Computed values

Compound, System, Theory, Remark, (+1/0) charge transition level above the VBM of orthorhombic Hf0.5Zr0.5O2 [eV]
Hf on Si's site near the interface of orthorhombic Hf0.5Zr0.5O2(100) on amorphous SiO2, "1.0 Å into the amorphous SiO2 from interface 2, at a site bonded to 5 O", DFT-r2SCAN, one site in one model; a metastable level in HSE06; the same calculation in HSE06 missed its lab check, 0.57